Computed values

crystal; space group; case; method; remark; result
orthorhombic Ti₃VO₈; C222, no. 21; -2% uniaxial strain along [100]; DFT (PBEsol); -; "longest V bond length in the first coordination shell 1.952 Å; average strain perpendicular to the loading direction 0.891 %"
orthorhombic NaMgVO₄; Cmcm, no. 63; -; DFT (PBEsol); -; longest V bond length in the first coordination shell 1.751 Å
monoclinic TiV₃O₈; Cm, no. 8; -1.2% biaxial strain in the (001) plane; DFT (r2SCAN); -; "longest V bond length in the first coordination shell 2.078 Å; strain along the (001) plane normal 1.175 %"
orthorhombic VCr₃B₃C; Amm2, no. 38; +1.6% biaxial strain in the (001) plane; DFT (PBEsol); -; "longest V bond length in the first coordination shell 2.253 Å; strain along the (001) plane normal -0.922 %"
VCl2; C2/m; +0.75% biaxial strain in the (001) plane; PBE+D3(BJ); -; "longest V bond length in the first coordination shell 2.464 Å; strain along the (001) plane normal -0.605 %"
triclinic HgV₂P₄O₁₄; P1̄, no. 2; -2% biaxial strain in the (010) plane; DFT (r2SCAN); -; longest V bond length in the first coordination shell 2.067 Å
monoclinic Ta₂W₃VC₆; Cm, no. 8; -3% biaxial strain in the (010) plane; DFT (r2SCAN); -; "longest V bond length in the first coordination shell 2.186 Å; strain along the (010) plane normal 1.203 %"
orthorhombic Ti₂TaVS₈; Cmm2, no. 35; +1.5% biaxial strain in the (100) plane; DFT (PBEsol); -; "longest V bond length in the first coordination shell 2.478 Å; strain along the (100) plane normal -0.459 %"
orthorhombic TiVO₄; Cmmm, no. 65; -1.2% biaxial strain in the (100) plane; DFT (PBEsol); -; "longest V bond length in the first coordination shell 1.936 Å; strain along the (100) plane normal 0.440 %"
orthorhombic W₂TiVO₈; Immm, no. 71; -1.2% biaxial strain in the (001) plane; DFT (PBE); not the ground state; "longest V bond length in the first coordination shell 1.977 Å; strain along the (001) plane normal 0.405 %"
monoclinic Hf₃VAlSi₃; Pm, no. 6; +2.4% uniaxial strain along [010]; DFT (PBEsol); -; "longest V bond length in the first coordination shell 2.768 Å; average strain perpendicular to the loading direction -0.752 %"
monoclinic Ta₃VO₁₀; Pm, no. 6; at 12 GPa; DFT (LDA); -; "longest V bond length in the first coordination shell 1.892 Å; change in cell volume -9.642 %"
orthorhombic K₂LiVS₄; Fddd, no. 70; +2% biaxial strain in the (001) plane; DFT (PBEsol); -; "longest V bond length in the first coordination shell 2.150 Å; strain along the (001) plane normal -1.296 %"
VCuO4; Imma; +1% uniaxial strain along [001]; DFT (r2SCAN); -; "longest V bond length in the first coordination shell 1.673 Å; average strain perpendicular to the loading direction -0.044 %"
orthorhombic V₂TaNbO₈; Imm2, no. 44; -2.4% uniaxial strain along [010]; DFT (PBE); -; "longest V bond length in the first coordination shell 2.055 Å; average strain perpendicular to the loading direction 0.487 %"
WVO4; P2/m; +1.5% uniaxial strain along [001]; DFT (PBE); -; "longest V bond length in the first coordination shell 2.009 Å; average strain perpendicular to the loading direction -0.551 %"
orthorhombic TiVCo₂Si₂; Pmn2₁, no. 31; -; DFT (PBE); -; longest V bond length in the first coordination shell 2.833 Å
VCuI2F; C2/m; at 6 GPa; DFT (PBEsol); -; "longest V bond length in the first coordination shell 1.933 Å; change in cell volume -10.55 %"
Pt2Mo-type VNi₂; Immm, no. 71; -0.5% biaxial strain in the (100) plane; DFT (r2SCAN); -; "longest V bond length in the first coordination shell 2.517 Å; strain along the (100) plane normal 0.466 %"
orthorhombic HfV₃O₈; Pmmm, no. 47; +3% biaxial strain in the (001) plane; DFT (PBEsol); -; "longest V bond length in the first coordination shell 2.066 Å; strain along the (001) plane normal -1.277 %"
monoclinic MoVSn₂Se₈; Pm, no. 6; +1.6% biaxial strain in the (001) plane; rev-vdW-DF2; -; "longest V bond length in the first coordination shell 2.611 Å; strain along the (001) plane normal -2.083 %"
orthorhombic TiVGe₄; F222, no. 22; +3% uniaxial strain along [010]; DFT (r2SCAN); -; "longest V bond length in the first coordination shell 2.934 Å; average strain perpendicular to the loading direction -0.333 %"
orthorhombic V₁₂AlSn₃; Pmmm, no. 47; at 10 GPa; DFT (r2SCAN); -; "longest V bond length in the first coordination shell 3.011 Å; change in cell volume -5.049 %"
monoclinic TaVO₅; P2₁/m, no. 11; -1% biaxial strain in the (100) plane; DFT (PBE); -; "longest V bond length in the first coordination shell 2.003 Å; strain along the (100) plane normal 0.964 %"
orthorhombic Pb₂TiVS₆; Pmm2, no. 25; -; DFT (LDA); -; longest V bond length in the first coordination shell 2.055 Å
betaII-Li₃VO₄; -; at 12 GPa; DFT (PBEsol); -; "longest V bond length in the first coordination shell 1.726 Å; change in cell volume -16.68 %"
VNbO4; Cmmm; -; DFT (PBEsol); -; longest V bond length in the first coordination shell 1.975 Å
monoclinic TaVF; Cm, no. 8; +1% biaxial strain in the (001) plane; DFT (LDA); -; "longest V bond length in the first coordination shell 2.181 Å; strain along the (001) plane normal -0.714 %"
orthorhombic InVSe₄; Pmn2₁, no. 31; -0.8% biaxial strain in the (001) plane; PBE+D3(BJ); -; "longest V bond length in the first coordination shell 2.553 Å; strain along the (001) plane normal 0.723 %"
monoclinic ScVMo₂; P2/m, no. 10; -1.5% biaxial strain in the (010) plane; DFT (PBEsol); -; "longest V bond length in the first coordination shell 3.151 Å; strain along the (010) plane normal 1.901 %"
orthorhombic Rb₂VPAs; Immm, no. 71; at 3 GPa; DFT (PBEsol); -; "longest V bond length in the first coordination shell 2.404 Å; change in cell volume -8.838 %"
orthorhombic Ta₂VTiSi₄; Pmm2, no. 25; -; DFT (r2SCAN); -; longest V bond length in the first coordination shell 3.060 Å